Calculated properties

AB-type thermal ALD of HfSi (A = HfF4, B = Si2H6) on Si-terminated HfSi(210) (lattice constants b < c < a), doses: 10 Pa for 2 s then 100 Pa for 10 s, with 5 s purges
functional: a mean-field microkinetic model on r²SCAN+rVV10//rev-vdW-DF2 (worse than guessing on published processes)
remark: this model missed its lab check; some by-products' volatility is assumed; no growth of HfSi; that may be false, as this functional puts deposition too far uphill
net Hf deposition per ALD cycle at 100 °C: 0.00 atoms/nm²
net Si deposition per ALD cycle at 100 °C: 0.00 atoms/nm²
net Hf deposition per ALD cycle at 200 °C: 0.00 atoms/nm²
net Si deposition per ALD cycle at 200 °C: 0.00 atoms/nm²
net Hf deposition per ALD cycle at 300 °C: 0.00 atoms/nm²
net Si deposition per ALD cycle at 300 °C: 0.00 atoms/nm²